DFT results

Q: What does TASK on r²SCAN+rVV10 geometries give for 2H-WS2 (P63/mmc) containing 2.3×10²¹ cm⁻³ substitutional Nb_W defects (12.5% of W sites) (bulk layered structure, periodically repeated neutral impurities, r2SCAN+rVV10 lattice of the pure host, spin-orbit coupling not included) (remark: not checked against measurements)?
A: The Fermi energy measured down from the top of the valence band in the dopant-free host with as many holes and a uniform neutralizing background is 0.757 eV.

Q: What does r²SCAN on r²SCAN+rVV10 geometries give for an F atom (bonded to C; one of 3 alike) of gaseous trifluoroiodomethane (CF3I) (gas phase, single molecule)?
A: The ground-state Bader charge of F is -0.66 e and the F Bader charge (core-hole state, incl. hole charge) is 0.07 e.